Calculated properties

Q: What does r2SCAN meta-GGA give for NiPt$_{8}$W$_{2}$ (space group C2/m)?
A: The net magnetization is 0.070 T and the P(E$_{F}$) is -13 %.

Q: What does r2SCAN meta-GGA give for AsMn$_{2}$V (space group Fm$\bar{3}$m) (remark: may be wrong, to judge by measurements)?
A: The magnetic Curie temperature is 2020 K, the molecular-field ordering temperature is 2630 K, the paramagnetic Curie–Weiss temperature is -2430 K and the spin-wave bandwidth is 858 meV.

Q: What does r²SCAN+rVV10 give for Cl$_{5}$P (space group C2/m)?
A: The effective mass of electrons is 2.80 m_0.

Task: estimate the r2SCAN meta-GGA result for Al$_{3}$La$_{5}$Pd$_{2}$ (space group Cmcm).
Answer: number of electrons in occupied 5d states per La atom 2.2, normalized first moment of the occupied La 5d projected density of states about E$_{F}$ -1.52 eV, number of electrons in occupied 4f states per La atom 0.1, normalized first moment of the occupied La 4f projected density of states about E$_{F}$ -1.24 eV, number of electrons in occupied 4d states per Pd atom 9.2 and normalized first moment of the occupied Pd 4d projected density of states about E$_{F}$ -3.63 eV

Q: What does r2SCAN meta-GGA give for Nb2V4Sn3C3 (space group C2/c)?
A: The number of electrons in occupied 4d states per Nb atom is 4.2, the normalized first moment of the occupied Nb 4d projected density of states about E$_{F}$ is -3.43 eV, the number of electrons in occupied 3d states per V atom is 3.9, the normalized first moment of the occupied V 3d projected density of states about E$_{F}$ is -2.36 eV, the number of electrons in occupied 5s states per Sn atom is 1.4 and the normalized first moment of the occupied Sn 5s projected density of states about E$_{F}$ is -7.95 eV.

Task: estimate the r²SCAN+rVV10 result for AgBi$_{2}$Cl$_{8}$ (space group P$\bar{1}$).
Answer: bulk modulus 11 GPa

Q: What does r2SCAN meta-GGA give for Au2AgIn (space group I4/mmm)?
A: The number of electrons in occupied 5d states per Au atom is 9.7, the normalized first moment of the occupied Au 5d projected density of states about E$_{F}$ is -4.77 eV, the number of electrons in occupied 4d states per Ag atom is 9.8, the normalized first moment of the occupied Ag 4d projected density of states about E$_{F}$ is -4.89 eV, the number of electrons in occupied 5s states per In atom is 1.4 and the normalized first moment of the occupied In 5s projected density of states about E$_{F}$ is -6.21 eV.

Task: estimate the r2SCAN meta-GGA result for Au2InGa (space group P21/m).
Answer: ⟨V$_{Bader}$⟩(Au) 22.8 Å3, ⟨V$_{Bader}$⟩(In) 18.6 Å3 and ⟨V$_{Bader}$⟩(Ga) 14.2 Å3